Simulation summary

Within DFT-PBEsol, the Σ75 (7-51)[11-2] symmetric tilt grain boundary in bcc W (remark: the same calculation in r2SCAN missed its lab check) is found to have an interfacial energy of the grain boundary of 2.635 J/m². Within HSE06 (relaxed in HSE06), oxygen interstitial (O_i) in low-density amorphous InGaZnO4, density 5.53 g/cc (at a site where it rests at charge 0 as a peroxide ion, with O bonded to Zn at 2.06 Å, Ga at 2.23 Å, In at 2.43 Å, and O bonded to Zn at 2.03 Å, In at 2.19 Å) (remark: a learned potential made the glass; not checked against measurements, and a related check on crystals missed; one site in one model) is found to have an E_c − ε(1-/2-) of 0.96 eV and an ε(1-/2-) − E_v of 1.74 eV. Within CCSD(T)//ωB97X-D3(BJ), gaseous InO (name: indium monoxide) (remark: not checked against measurements) is found to have an IE_v of 9.13 eV, an adiabatic ionization energy (AIE) with the cation as a loose complex of fragments of 8.85 eV, a vertical EA of 2.24 eV, an adiabatic electron affinity (EA_a) of 2.41 eV and an E(neutral) − E(anion) at the anion's equilibrium geometry of 2.39 eV. Brittle cleavage along a (111) sheet of Ru solutes occupying Cu lattice sites in Cu (space group Fm-3m) (ruthenium sheet concentration 4.52/nm², equivalent to 1 in every 4 primitive planar cells, neutral supercell, split at an interlayer distance of 2.06 Å) was studied in r²SCAN+rVV10 on r²SCAN geometries (remark: not checked against measurements), where its change in the work of rigid separation from the pure host value, per ruthenium atom equals 0.35 eV, its σ_max of the rigid traction–separation curve (estimated at the r²SCAN peak position) equals 26.7 GPa and its relative change in cohesive strength vs. the pure crystal (estimated at the r2SCAN peak-stress separation) equals 11.2 %. Gd-doped wurtzite AlN with Gd on 8.33% of cation sites (film orientation (0001), -2% biaxial strain, Al44Gd4N48 simulation cell, one quasi-random structure) was studied in r²SCAN+rVV10 (remark: this method missed its lab check), where its ε∞ (E ⊥ c) equals 4.50 and its ion-clamped dielectric constant parallel to c equals 4.70. a two-atom system of uncharged Te and I in free space (lowest electronic state found, relative to the separated-atom limit) was studied in scalar-relativistic PBE0 (remark: not checked against measurements), where its interaction energy at a separation of 2.4 Å equals -1.732 eV. Within optB88-vdW//r²SCAN+rVV10, (cyclopentadienyl)tris(dimethylamido)hafnium adsorbed on a full inhibitor layer of methanesulfonic acid (bound by MeSO3H + OH* → CH3SO3* + H2O; 3.4 per nm²) on a-SiO2 (4.1 OH/nm²) (1.45 nm² of surface per supercell) (remark: not checked against measurements; one patch of a glass that a learned potential made; the slab has a lower form) is found to have an adsorption energy for molecular (undissociated) adsorption, negative if favourable of -0.99 eV. the loss of one H atom from adsorbed SiH3 to the Mo(111) surface, leaving SiH2* and H* was studied in rev-vdW-DF2 (remark: this method missed its lab check), where its activation energy from the adsorbed reactant equals 0.26 eV.